DFT results

[r2SCAN meta-GGA] Co₃In₂O₈ [C2/m], (110)-oriented surface, 9.9 Å thick film: E_vac − EF = 5.37 eV
[DFT (PBEsol)] Co3Al4 [R-3m], (10-11) surface, 10.2 Å film: E_vac − EF = 4.15 eV